[MN12-SX] cubic Ga2Al (Fd-3m, No. 227): theoretical bandgap energy = 0.00 eV
[DFT (PBEsol)] tetragonal ordered AlP0.2Sb0.8 (I-4, No. 82), +2.4% (001) biaxial strain: theoretical bandgap energy = 0.93 eV
[DFT (r2SCAN)] tetragonal ZnNiZrSc (P4mm, No. 99): theoretical bandgap energy = 0.00 eV
[hybrid DFT (HSE06)] hexagonal Mn2CSb (P63/mmc, No. 194): theoretical bandgap energy = 0.00 eV
[HSE12s] tetragonal GaZnNiCo (I-4m2, No. 119): theoretical bandgap energy = 0.00 eV
[HISS+SOC] orthorhombic SnS2 (Pbcn, No. 60): theoretical bandgap energy = 0.40 eV [experiment: SnS2 (P-3m1): band gap 2.2 eV (298 K, direct)]
[HSE03] tetragonal CrTi4 (I4/m, No. 87): theoretical bandgap energy = 0.00 eV
[r²SCAN+D3(BJ)-ATM] Zr3Mo3C4 (C2): theoretical bandgap energy = 0.00 eV
[HSE12s] trigonal AlBNP (P3m1, No. 156), -0.75% (0001) biaxial strain: theoretical bandgap energy = 1.95 eV
[hybrid DFT (HSE06)] rhombohedral ordered SrMg0.5Zn0.5 (R3m, No. 160): theoretical bandgap energy = 0.00 eV
[r²SCAN+D3(BJ)-ATM] monoclinic Sr6AsN (C2/m, No. 12): theoretical bandgap energy = 0.00 eV
[DFT (r2SCAN)] ScAuO2 (R-3m), +1% biaxial strain in the (0001) plane: theoretical bandgap energy = 2.35 eV
[DFT (PBEsol)] tetragonal AlGaTi (P4/nmm, No. 129), using the HfGaAl cell parameters: theoretical bandgap energy = 0.00 eV
[hybrid DFT (HSE06)] rhombohedral SnPb4Te5 (R-3m, No. 166), (0001) in-plane biaxial strain of -3%, no out-of-plane cell relaxation: theoretical bandgap energy = 0.56 eV [experiment: Pb0.8Sn0.2Te (alloy, Fm-3m): band gap 0.21 eV (300 K, p-type, near-surface region, from extrapolation of capacitance curve, electrolyte capacitance-voltage)]
[hybrid DFT (HSE06)] monoclinic ZrCu2Te3 (C2/m, No. 12), under 4 GPa (remark: doubtful): theoretical bandgap energy = 0.25 eV
[SCAN] ScTiAl6 (P4/mmm): theoretical bandgap energy = 0.00 eV
[rev-vdW-DF2] triclinic Ga2ZnSTe2Se (P1, No. 1), (100) in-plane biaxial strain of +1.6%, no out-of-plane cell relaxation: theoretical bandgap energy = 0.74 eV
[DFT (PBEsol)] CaBiSe3 (C2/m), on the lattice of BaBiSe3: theoretical bandgap energy = 1.04 eV
[DFT (r2SCAN)] rhombohedral ordered Ge0.8Sn0.2S0.2Se0.8 (R3m, No. 160), +2.25% axial strain along [1-100] at fixed cross-section: theoretical bandgap energy = 0.44 eV
[hybrid DFT (HSE06)] trigonal InCd9Sb2 (P-3m1, No. 164): theoretical bandgap energy = 0.00 eV
[HSE12] rhombohedral ordered In0.5Al2.5N2P (R3, No. 146): theoretical bandgap energy = 2.52 eV
[DFT (r2SCAN)] triclinic ordered Sn0.25Ge0.75O (P1, No. 1), +0.75% (001) biaxial strain: theoretical bandgap energy = 1.99 eV
[vdW-DF3-opt1] ramsdellite TiO2 (Pnma, No. 62), +2.4% (100) biaxial strain: theoretical bandgap energy = 2.50 eV [experiment: unstrained TiO2 (phase not stated): band gap 3.0 eV (bulk)]
[hybrid DFT (HSE06)] trigonal In2AuPt (P-3m1, No. 164): theoretical bandgap energy = 0.00 eV
[hybrid DFT (HSE06)] tetragonal ZnPd3Mg2 (P4/mmm, No. 123): theoretical bandgap energy = 0.00 eV
[HSEsol] trigonal ordered Ca0.5Sr2.5As2 (P-3m1, No. 164): theoretical bandgap energy = 1.31 eV
[DD-PBE0] CdSiP2 chalcopyrite, +1.5% axial strain along [100] at fixed cross-section: theoretical bandgap energy = 1.90 eV [experiment: unstrained CdSiP2 (chalcopyrite, I-42d): band gap 2.2 eV (0 K)]
[hybrid DFT (HSE06)] CuZnScSe3 (Cm), on the lattice of CuZnGaSe3: theoretical bandgap energy = 2.24 eV
[hybrid DFT (HSE06)] monoclinic MoTi2Si2 (C2/m, No. 12): theoretical bandgap energy = 0.00 eV
[rMGGAC] tetragonal PdNbGe (I4mm, No. 107): theoretical bandgap energy = 0.00 eV
[DFT (LDA)] triclinic ordered Si0.25Ge0.75TeI (P1, No. 1): theoretical bandgap energy = 0.22 eV
[DFT (PBEsol)] ScCdAlO4 (R3m), on the lattice of ScZnAlO4: theoretical bandgap energy = 2.56 eV